DFT results

- single Cd atom on freestanding pristine monolayer 1H-MoSe₂: RPBE on r2SCAN+rVV10 geometries (remark: not checked against measurements) energy barrier for passing through the monolayer from the landing site 6.04 eV